First-principles data

Mo3S5Te, 2D form by DFT (PBEsol) (remark: doubtful) -> electron affinity (EA) 3.66 eV
BiSbSe2Te, 2D form, +3% equibiaxial in-plane strain by DFT (PBEsol) -> electron affinity (EA) 5.15 eV
GaInSe2, 2D form by PBEsol+D3(BJ) (remark: doubtful) -> electron affinity (EA) 3.92 eV
O4PbSn3, 2D form, uniaxial ε = +1.2% along the shortest lattice translation by HSE06@PBE (remark: doubtful) -> electron affinity (EA) 1.97 eV
HfSSe, 2D form, +0.8% equibiaxial in-plane strain by DFT (r2SCAN) -> electron affinity (EA) 5.05 eV
SnPtSe4, sheet, +0.5% biaxial strain in its plane by DFT (PBEsol) -> electron affinity (EA) 4.65 eV
GeSb4SnTe8, 2D form, -1.6% in-plane uniaxial strain perpendicular to the shortest lattice vector by PBE+D3(BJ) (remark: doubtful) -> electron affinity (EA) 4.56 eV
Hf3Zr2S10, sheet, +1.5% uniaxial strain along a shortest lattice vector, other dimensions held by DFT (PBEsol) -> electron affinity (EA) 5.24 eV
Br2Cd, 2D form, +1.5% equibiaxial in-plane strain by DFT (PBE) -> electron affinity (EA) 4.17 eV
Bi5SbSeTe8, 2D form by DFT (PBE) -> electron affinity (EA) 4.54 eV
Bi2SeTe2, 2D form by DFT (PBEsol) -> electron affinity (EA) 4.59 eV
Mo2SSe3, 2D form by DFT-LDA (remark: doubtful) -> electron affinity (EA) 4.35 eV
AsBrV, 2D form, +1% equibiaxial in-plane strain by DFT (PBE) (remark: doubtful: the smearing may have much effect on the result) -> electron affinity (EA) 4.00 eV
Br4MgZn, 2D form by DFT (PBEsol) -> electron affinity (EA) 3.58 eV
As2Te3, 2D form, +4.8% equibiaxial in-plane strain by DFT (r2SCAN) -> electron affinity (EA) 4.79 eV
MoSSe3Te2W2, 2D form, -0.75% equibiaxial in-plane strain by DFT (PBE) (remark: doubtful) -> electron affinity (EA) 3.48 eV